compound & symmetry & system & theory & remark & result \\
\hline
bare (100)-oriented copper surface & - & ordered monolayer of the thiol C18H38S (R-SH → RS* + ½ H2, R = octadecyl) & rev-vdW-DF2 & not checked against measurements; without the metal adatoms that real thiolates bind; a small difference, which magnifies errors & reaction energy ΔE$_{r}$ per molecule inserted into the monolayer (from 3.94 to 4.51 molecules/nm², negative if downhill) -2.7 eV; reaction energy ΔE$_{r}$ per molecule inserted into the monolayer (from 4.51 to 5.26 molecules/nm², negative if downhill) -2.8 eV \\
F-transfer step from adsorbed BF$_{2}$ to the Rh(111) surface, BF$_{2}$* → BF* + F* & - & - & optB88-vdW//rev-vdW-DF2 & not checked against measurements & surface reaction energy ΔE, each adsorbate in its own cell 0.53 eV \\
the reaction CH3CHCH2* → CH3CHCH* + H* on N-terminated ε-TaN(10-11) & - & - & optB88-vdW//rev-vdW-DF2 & the same calculation in rev-vdW-DF2 missed its lab check & activation barrier relative to the adsorbed reactant 0.73 eV; apparent activation barrier, referenced to the gas-phase reactant -1.31 eV \\
a-InGaZnO$_{4}$ & - & Zn atom (with a share of the trapped electrons; neighbours O at 2.00, 2.11 and 2.12 Å; nearest metal Zn at 2.53 Å; 1.54 Å from the defect) at an O vacancy holding one H (charge -1; as H on metal; the missing O was bonded to 3 In and 1 Zn; nearest metals Zn at 1.5 Å, Zn at 1.7 Å, Zn at 1.8 Å, Zn at 2.4 Å and Zn at 3.2 Å) & r2SCAN & not checked against measurements; a learned potential made the glass; metals trap two of the electrons, and in HSE06 such forms are almost never as stable as charge +1; includes a lasting rearrangement of the glass; without the cell's charged background, about 0.2 eV higher per unit of positive charge; with the core hole its sign may differ & initial-state chemical shift of the Zn 1s binding energy from its mean in the defect-free film 0.89 eV; initial-state Zn 1s core-level binding energy shift relative to the same atom in the defect-free structure 0.74 eV \\
wurtzite-structure GaN with 4.17% of its cation sites occupied by Lu & - & fully relaxed, one Ga$_{46}$Lu$_{2}$N$_{48}$ SQS, lowest unconstrained polarization switching pathway found for 48 f.u. & HSE06 on r²SCAN+rVV10 geometries & - & calculated bandgap (at the transition state) 3.0 eV \\
hydroxylated ($\bar{1}$11) facet of m-HfO$_{2}$ bearing 2.3 terminal and 2.3 bridging OH groups plus 2.3 adsorbed H$_{2}$O per nm² & - & C atom (in C2H3O2; bonded to 2 O and C) of reacted acetic acid (split into C2H3O2 (on Hf) and H (on O)), θ = 0.76 nm⁻² & r²SCAN+rVV10 & other products may be lower & shortest C-O bond distance 1.26 angstrom; longest C–O bond 1.27 angstrom; C-C bond distance 1.50 angstrom; vertical distance above the highest heavy atom of the adsorbate-free surface 1.1 angstrom \\
gas-phase dipolar dissociation e⁻ + W(C$_{2}$H$_{4}$)(CO)$_{4}$ → W(C$_{2}$H$_{4}$)(CO)$_{3}$⁻ + CO⁺ + e⁻ & - & - & B2GP-PLYP-D3(BJ)//ωB97X-D3(BJ) & not checked against measurements & thermodynamic energy threshold E$_{thr}$ at 0 K 14.13 eV \\
aqueous reaction HOOCCOOH + Si(OH)3(OAl(OH)2(H2O)) → Al(OH)2(OC(O)(C(O)(OH)))(H2O) + Si(OH)4 & - & undissociated species, c = 1 mol/L, pure H2O as implicit solvent only & DLPNO-CCSD(T)/CBS//B3LYP-D4 plus ωB97M-V/SMD solvation & checked against only a few measurements & reaction Gibbs energy Δ$_{r}$G at 25 °C -0.5 kJ/mol \\
CoSi(310) & P2$_{1}$3, no. 198 & outer planes as cut: Si/Co/Co/Si at depths of 0.0/0.1/0.2/0.3 Å & RPBE//rev-vdW-DF2 & not checked against measurements & surface energy per unit area 1.8 J/m2 \\
the reaction cyclo[C(CHCH)CHCHCHCHCH]* + O* → cyclo[C(CHCH)CCHCHCHCH]* + OH* on Mo(321) & - & - & r²SCAN+rVV10//rev-vdW-DF2 & not checked against measurements & surface reaction energy ΔE, each adsorbate in its own cell 0.65 eV \\
wurtzite-structure GaN with 4.17% of its cation sites occupied by Dy & - & zero stress, one Ga$_{46}$Dy$_{2}$N$_{48}$ special quasirandom structure (SQS), single-domain & r²SCAN+rVV10 & - & piezoelectric tensor component e33 at fixed internal coordinates -0.88 C m⁻²; ion-relaxation contribution to e33 1.76 C m⁻²; C33 (clamped-ion) 445 GPa \\
gas-phase dissociative electron attachment e⁻ + WCpH → WH + Cp⁻ & - & - & CCSD(T)//ωB97X-D3(BJ) & not checked against measurements & thermodynamic energy threshold E$_{thr}$ at 0 K 2.34 eV \\
freestanding monolayer h-BN with Al substituted at the B site & - & - & r²SCAN+rVV10 & depends on the cell's size; a lower bound, as the guest's own compounds aren't counted; not checked against measurements & formation energy at q = 0 under boron-rich conditions with face-centered cubic aluminum as the Al source 2.61 eV; formation energy at q = 0 under nitrogen-rich conditions with face-centered cubic aluminum as the Al source -0.08 eV \\
MoC & P$\bar{6}$m2, no. 187 & aluminum diffusion by exchange with a vacancy, substituting for C, as a complex with a vacant C site & RPBE on r²SCAN geometries & the same calculation in r2SCAN missed its lab check; an upper bound & diffusion activation energy at constant vacancy concentration 1.81 eV \\
B- and P-doped silica glass with B:P:Si = 3:2:14 (simulated as Si$_{28}$B$_{6}$P$_{4}$O$_{75}$) & - & one Ne atom, most stable site in a single supercell, center 2.92 Å from the nearest unperturbed host atom, shortest guest–host distance d(Ne–O) = 2.93 Å, static & r²SCAN+rVV10 & the glass is a bond-switching model & neon partial charge from Bader analysis -0.01 e; maximum displacement d$_{max}$ of any glass atom 0.01 angstrom; strain energy stored in the glass 0.00 eV \\
TiB$_{2}$ & P6/mmm, no. 191 & silicon diffusion by exchange with a vacancy, Ti-site species + V_Ti pair, chemical-potential range cut off by elemental precipitation or spontaneous vacancies, stability against other compounds not imposed & r2SCAN & this method missed its lab check; may not be converged with the cell's size; an upper bound; diffusion in real samples may be far faster & diffusion activation energy at the equilibrium vacancy concentration under Ti-rich conditions 9.29 eV; diffusion activation energy at the equilibrium vacancy concentration under B-rich conditions 5.92 eV \\